[DFT (r2SCAN)] Si2CGe in R3m: atomic volume = 16 Å³ per atom